Calculated properties

## hydroxylated α-Al2O3(0001), with 15.3 bridging OH per nm², Al atom (bonded to 3 H and N, and to O of the surface) of intact adsorbed AlH3(NEtMe2), coverage 0.73 per nm²
HSE06 ΔSCF on r2SCAN+rVV10 geometries results
remark: its lab check passed, but had no case like this
XPS chemical shift of Al 2p3/2 from the substrate component: -0.11 eV

## fluorinated monoclinic HfO2(-111), with 18.3 F per nm², Al atom (bonded to 2 C and Cl, and to F of the surface) of intact adsorbed AlMe2Cl, coverage 0.76 per nm²
HSE06 ΔSCF on r2SCAN+rVV10 geometries results
remark: not checked against measurements; the surface is metastable, as it has a lower form; a bond of the surface opens
ΔE_B(Al 2p3/2) relative to gaseous Me2AlCl (reference Al bound to 2 C and Cl): -0.72 eV

## pristine AlN (101̄0) facet, surface Al atom (bonded to 3 N, and to N of the adsorbate; level with the adsorbate-free surface's top heavy atom) beside reacted SiMe3(NHSiMe3) (split into C5H16NSi2 (on Al and N) and CH3 (on Al)), adsorbate coverage of 0.59 per nm²
HSE06 ΔSCF on r2SCAN+rVV10 geometries results
remark: its lab check passed, but had no case like this; other products may be lower
XPS chemical shift of Al 2p3/2 from the substrate component: 0.32 eV